First-principles data

With r2SCAN with half a core hole, we obtain for an O atom (neighbours Zn at 2.10 Å (which has 4 O), In at 2.11 Å (4 O), In at 2.28 Å (5 O), In at 2.42 Å (5 O); 2.45 Å from the defect) at an O vacancy (charge 0; the missing O was bonded to 3 In; nearest metals In at 1.7 Å, In at 1.8 Å, In at 2.1 Å, Zn at 3.1 Å and In at 3.2 Å) in InGaZnO4 (amorphous) (1 eV broadening, energy scale calibrated to ZnO's measured peak) (remark: such values missed their lab check; a learned potential made the glass) a leading-edge position of the O K-edge XAS at σ_abs = 0.25 Mb of 530.28 eV, a centroid energy of the O K-edge absorption spectrum between 528 and 548 eV of 537.85 eV, an O K-edge XAS peak position (1st of 2 peaks) of 532.0 eV and a position of the 2nd of 2 oxygen K-edge absorption peaks of 537.4 eV.

Calculations on one HCl molecule in amorphous phase of SiO2 (at one cell's bottleneck, in a ring of 9 Si and 9 O atoms, centred 2.05 Å from the nearest atom of the undisturbed glass, closest contact H to O 1.70 Å, at the transition state) with r2SCAN+rVV10 (remark: a learned potential made the glass) yield a harmonic wavenumber ν̃ of the highest-frequency guest mode in a rigid glass matrix of 2610 cm-1, a 2nd largest harmonic wavenumber of the guest species with the host immobilized of 620 cm-1, a 3rd highest harmonic frequency from the guest-only partial Hessian of 370 cm-1, a 4th highest guest harmonic frequency in the frozen-host approximation of 290 cm-1 and a 5th highest guest harmonic frequency in the frozen-host approximation of 170 cm-1.